crystal	space group	system	theory	temperature coefficient of the phonon-limited resistivity at 300 K (r2SCAN, with any spin-orbit correction) [% per K]
Hf2NbHgB4	R-3m	spin-orbit: if heavy	Ziman's formula (on r2SCAN's electron-phonon coupling, with PBEsol's spin-orbit correction)	0.404
Li2PtGe	F-43m	spin-orbit: if heavy	Ziman's formula (on r2SCAN's electron-phonon coupling, with PBEsol's spin-orbit correction)	0.362
Cs2Au5In8	P-3m1	spin-orbit: if heavy	Ziman's formula (on r2SCAN's electron-phonon coupling, with PBEsol's spin-orbit correction)	0.342
KBaCu2Sb2	Pnnm	-	Ziman's formula (on r2SCAN's electron-phonon coupling, with PBEsol's spin-orbit correction)	0.354
RhIrP	F-43m	spin-orbit: if heavy	Ziman's formula (on r2SCAN's electron-phonon coupling, with PBEsol's spin-orbit correction)	0.379
Sc3BiSb2	Immm	spin-orbit: if heavy	Ziman's formula (on r2SCAN's electron-phonon coupling, with PBEsol's spin-orbit correction)	0.368
Y4Te2Se3	P-3m1	spin-orbit: if heavy	Ziman's formula (on r2SCAN's electron-phonon coupling, with PBEsol's spin-orbit correction)	0.345
TaMo2	I4/mmm	spin-orbit: if heavy	Ziman's formula (on r2SCAN's electron-phonon coupling, with PBEsol's spin-orbit correction)	0.378
RhSn	Pnma	-	Ziman's formula (on r2SCAN's electron-phonon coupling, with PBEsol's spin-orbit correction)	0.348
ScHfTiN3	Imm2	spin-orbit: if heavy	Ziman's formula (on r2SCAN's electron-phonon coupling, with PBEsol's spin-orbit correction)	0.438
WMo2Tc3Al	P4/mmm	-	Ziman's formula (on r2SCAN's electron-phonon coupling, with PBEsol's spin-orbit correction)	0.376
Lu3HfN4	Cmmm	spin-orbit: if heavy	Ziman's formula (on r2SCAN's electron-phonon coupling, with PBEsol's spin-orbit correction)	0.470